Calculated properties

compound, case, method, remark, result
amorphous SiO2 with 4.1 OH groups/nm², "C atom (in C6H18N3Ta; bonded to 3 H and N; one of 6 alike) of the adsorbed product of the step O-H* + O-Ta(NMe2)4* → (O)2Ta(NMe2)3* + HNMe2 (earlier: Ta(NMe2)5 binds at O-H and loses NMe2 as HNMe2), adsorption density 0.69 nm⁻²", r2SCAN on r2SCAN+rVV10 geometries, "one small patch, and a learned potential made the glass; the surface is metastable, as it has a lower form; the product may have lower forms", "ground-state Bader charge of C 0.42 e; QTAIM charge of C in the presence of the core hole, including the hole's charge -0.74 e; extra electrons in the adsorbate's Bader volumes with the core hole relative to the ground state (overestimate of charge transfer) 0.09; range (max − min) of C 1s shifts over like atoms in the initial-state approximation 0.40 eV"
hydroxylated (-111) surface of monoclinic HfO2 with 2.3 terminal and 2.3 bridging OH groups per nm², "C atom (in C12H29N3Ta; bonded to N and 3 C) of the adsorbed product of the step O-H* + Ta(NtBu)(NEt2)3 → O-Ta(NtBu)(NEt2)2* + HNEt2, adsorption density 0.76 nm⁻²", r2SCAN on r2SCAN+rVV10 geometries, the product may have lower forms, "ground-state Bader charge of C 0.42 e; QTAIM charge of C in the presence of the core hole, including the hole's charge -0.66 e; extra electrons in the adsorbate's Bader volumes with the core hole relative to the ground state (overestimate of charge transfer) 0.19"
hydroxylated (1-102)-oriented α-Al2O3 slab with 4.1 singly coordinated and 4.1 bridging OH groups per nm², "C atom (bonded to H and 2 C; one of 5 alike) of intact adsorbed aniline, adsorption density 0.82 nm⁻²", r2SCAN on r2SCAN+rVV10 geometries, -, "ground-state Bader charge of C -0.06 e; QTAIM charge of C in the presence of the core hole, including the hole's charge -1.27 e; extra electrons in the adsorbate's Bader volumes with the core hole relative to the ground state (overestimate of charge transfer) 0.11; range (max − min) of C 1s shifts over like atoms in the initial-state approximation 0.13 eV"